1. CaYPd₅AsP (space group P4mm, tetragonal): MACE-MPA-0 (machine-learned potential) average volume per atom 17.6 Å³ per atom